| formula | symmetry | case | functional | remark | computed VBM–CBM gap [eV] | experiment |
|---|---|---|---|---|---|---|
| HfTiO4 | P-4m2 | - | GW (G₀W₀@PBE) | - | 3.92 | HfTiO4 (orthorhombic, Pbcn): optical gap = 3.42 eV (film, annealed, indirect allowed transition, XPS Hf:Ti 0.38:0.62, optical absorption) |
| ZnGeO3 | R32 | - | DFT (PBEsol) | - | 1.54 | - |
| SrPbZr2O6 (strontium lead zirconium oxide) | Pmm2 | +1.6% biaxial strain in the (010) plane, other dimensions held | GW (G₀W₀@PBEsol) | - | 4.39 | - |
| ordered Mg0.75Zn0.25O | C2/m | - | mBJ | - | 5.14 | - |
| MnGeO3 | R3c | - | HSEsol | not the ground state | 2.20 | - |
| TiBi2AlO6 (titanium bismuth aluminum oxide) | R-3 | +2.4% biaxial strain in the (0001) plane, other dimensions held | DFT (PBEsol) | - | 0.00 | - |
| B2 IrAl | Pm-3m | - | r²SCAN+SOC | - | 0.00 | - |
| SnS2 (tin sulfide) | P42/nmc | - | GW (G₀W₀@PBE) | - | 1.76 | SnS2 (hexagonal, P-3m1): band gap = 2.22 eV (300 K) |